otherwise hydrogen-saturated 2×1 silicon (001) surface, gain peak (mostly the symmetric Ge-H stretch of GeH2 bonded to two Ge) in the infrared difference spectrum (after less before, reacting groups only, field normal to the surface, 20 cm-1 line width) of the step Ge2H6(g) → Ge2H5* + H* (at the two atoms of one dimer (bare Si and bare Ge)), simulation cell of 2.4 nm² by r2SCAN+rVV10 (remark: not checked against measurements; the product may have lower forms) → increase in IIR per cell, reported as one line of the same peak amplitude 17 km/mol
a-SiO2 with 4.1 surface OH sites per nm², gain peak (mostly the O-H stretch of OH bonded to Hf) in the infrared difference spectrum (after less before, reacting groups only, field normal to the surface, 20 cm-1 line width) of the step O-H* + O-Hf(OH)3* → (O)2Hf(OH)2* + H2O (earlier: HfCl4 binds at O-H and loses Cl as HCl, then H2O replaces the grafted group's Cl with OH, releasing HCl (three times)), simulation cell of 1.5 nm² by r2SCAN+rVV10 (remark: not checked against measurements; one small patch, and a learned potential made the glass; the product may have lower forms) → increase in IIR per cell, reported as one line of the same peak amplitude 170 km/mol